First-principles data

| Formula | Case | Functional | Remark | Result |
|---|---|---|---|---|
| α-cristobalite SiO₂(101) slab with single (Q3) silanols at a coverage of 4.9 nm⁻² | C atom (in C6H13O3V; bonded to O and 2 C) of the adsorbed product of the step O-VO(OiPr)2* + H → O-VO(OiPr)(OCMe2)* + H2 (earlier: VO(OiPr)3 binds at O-H and loses OiPr as iPrOH), θ = 0.61 nm⁻² | r²SCAN ΔSCF on r²SCAN+rVV10 geometries | not checked against measurements; the product may have lower forms; less sure, as electrons probably drifted into a level that the hole pulls down | core-level C 1s binding-energy shift (relative to C bonded to H, O and 2 C in gaseous VO(OiPr)3) 0.50 eV; final-state (screening) part of the C 1s shift (relative to C bonded to H, O and 2 C in gaseous VO(OiPr)3) -1.94 eV |
| adsorbate-free Ru(0001) | C atom (bonded to H, O and 2 C; C-O 1.42 Å, C-C 1.52 Å) of intact adsorbed Hf(OiPr)4, θ = 0.63 nm⁻² | PBEsol ΔSCF on r²SCAN+rVV10 geometries | not checked against measurements; a charge-transfer final state, so the main line may lie higher | core-level C 1s binding-energy shift (relative to C bonded to H, O and 2 C in gaseous Hf(OiPr)4, after adding the adsorbate-free surface's work function) -0.31 eV |
| silicon (100) surface in the 2×1 reconstruction with one fluorine atom bonded to each dimer atom | C atom (in C9H17N2Zr; bonded to 3 H and N; one of 4 alike) of reacted ZrCp(NMe2)3 (split into C9H17FN2Zr (with F from the slab, on F) and C2H6N (on Si)), θ = 0.85 nm⁻² | r²SCAN ΔSCF on r²SCAN+rVV10 geometries | not checked against measurements; other products may be lower | core-level C 1s binding-energy shift (relative to C bonded to 3 H and N in gaseous ZrCp(NMe2)3) 0.39 eV; initial-state part of the C 1s shift (relative to C bonded to 3 H and N in gaseous ZrCp(NMe2)3) 1.27 eV; final-state (screening) part of the C 1s shift (relative to C bonded to 3 H and N in gaseous ZrCp(NMe2)3) -0.88 eV |
| hydroxylated monoclinic HfO2(001), with 7.6 bridging OH per nm² | C atom (bonded to H, O and 2 C) of intact adsorbed iPrOH, coverage 0.95 per nm² | PBEsol ΔSCF on r²SCAN+rVV10 geometries | not checked against measurements | core-level C 1s binding-energy shift (relative to C bonded to H, O and 2 C in gaseous iPrOH) -0.25 eV |
| bare α-Al2O3(0001) | C atom (bonded to 3 H and B, and to Al of the surface) of intact adsorbed BMe3, coverage 0.73 per nm² | PBEsol ΔSCF on r²SCAN+rVV10 geometries | not checked against measurements | core-level C 1s binding-energy shift (relative to C bonded to 3 H and B in gaseous BMe3) -0.17 eV |
| bare β-Si3N4(0001) | C atom (bonded to 2 H and 2 C; C-C 1.49 to 1.53 Å) of intact adsorbed Ru(EtCp)2, coverage 0.67 per nm² | PBEsol ΔSCF on r²SCAN+rVV10 geometries | not checked against measurements; the surface is metastable, as it has a lower form; partly dissociated, with a bond stretched by over 18% | core-level C 1s binding-energy shift (relative to C bonded to 2 H and 2 C in gaseous Ru(EtCp)2) 0.29 eV |
| hydroxyl-covered monoclinic ZrO₂(1̄11) with a bridging OH density of 4.5 × 10¹⁴ cm⁻² | C atom (in C12H29N3Ta; bonded to N and 3 C) of the adsorbed product of the step O-H* + Ta(NtBu)(NEt2)3 → O-Ta(NtBu)(NEt2)2* + HNEt2, θ = 0.75 nm⁻² | PBEsol ΔSCF on r²SCAN+rVV10 geometries | not checked against measurements; the product may have lower forms | core-level C 1s binding-energy shift (relative to C bonded to N and 3 C in gaseous Ta(NtBu)(NEt2)3) -0.56 eV |
| hydroxylated anatase TiO₂(001) at a terminal OH coverage of 4.7 nm⁻² | C atom (in C4H10AlO; bonded to 3 H and Al) of the adsorbed product of the step O-H* + AlMe2(OiPr) → O-AlMe(OiPr)* + CH4, θ = 0.78 nm⁻² | r²SCAN ΔSCF on r²SCAN+rVV10 geometries | not checked against measurements; the real surface's full reconstruction is left out; the product may have lower forms | core-level C 1s binding-energy shift (relative to C bonded to 3 H and Al in gaseous AlMe2(OiPr)) -0.96 eV; initial-state part of the C 1s shift (relative to C bonded to 3 H and Al in gaseous AlMe2(OiPr)) 0.03 eV; final-state (screening) part of the C 1s shift (relative to C bonded to 3 H and Al in gaseous AlMe2(OiPr)) -0.99 eV |
| 0.25 ML O(fcc)/Pt(111)-(2×2) | C atom (in C8H10O2Ru; bonded to O and Ru, and to Pt of the surface; one of 2 alike) of the adsorbed product of the step Ru(dmbd)(CO)3 → Ru(dmbd)(CO)2* + CO* (dmbd = 2,3-dimethylbutadiene), θ = 0.94 nm⁻² | r²SCAN ΔSCF on r²SCAN+rVV10 geometries | not checked against measurements; the program warned about the relaxation's electronic state; the product may have lower forms | core-level C 1s binding-energy shift (relative to C bonded to O and Ru in gaseous Ru(dmbd)(CO)3, after adding the adsorbate-free surface's work function) -1.53 eV; initial-state part of the C 1s shift (relative to C bonded to O and Ru in gaseous Ru(dmbd)(CO)3, after adding the adsorbate-free surface's work function) 1.06 eV; final-state (screening) part of the C 1s shift (relative to C bonded to O and Ru in gaseous Ru(dmbd)(CO)3, after adding the adsorbate-free surface's work function) -2.59 eV |
| adsorbate-free Ti(0001) | C atom (in C4H10NSi; bonded to 3 H and N; one of 2 alike) of reacted SiMe2(NMe2)2 (split into C4H10NSi (on Ti), 2 × H (on Ti) and C2H6N (on Ti)), θ = 0.84 nm⁻² | PBEsol ΔSCF on r²SCAN+rVV10 geometries | not checked against measurements; other products may be lower; the hole is probably overscreened in this small cell; a charge-transfer final state, so the main line may lie higher | core-level C 1s binding-energy shift (relative to C bonded to 3 H and N in gaseous SiMe2(NMe2)2, after adding the adsorbate-free surface's work function) -0.49 eV |
| adsorbate-free Pd(111) | C atom (bonded to 3 H and C) of intact adsorbed acetic acid, θ = 0.95 nm⁻² | RPBE ΔSCF on r²SCAN+rVV10 geometries | not checked against measurements; the hole is probably overscreened in this small cell; a charge-transfer final state, so the main line may lie higher | core-level C 1s binding-energy shift (relative to C bonded to 3 H and C in gaseous AcOH, after adding the adsorbate-free surface's work function) -0.67 eV |
| adsorbate-free Cu(111) | C atom (bonded to 3 H and C; one of 2 alike) of intact adsorbed SiH3(NEt2), θ = 1.14 nm⁻² | r²SCAN ΔSCF on r²SCAN+rVV10 geometries | not checked against measurements; the hole is probably overscreened in this small cell | core-level C 1s binding-energy shift (relative to C bonded to 3 H and C in gaseous SiH3(NEt2), after adding the adsorbate-free surface's work function) -0.78 eV; final-state (screening) part of the C 1s shift (relative to C bonded to 3 H and C in gaseous SiH3(NEt2), after adding the adsorbate-free surface's work function) -2.00 eV |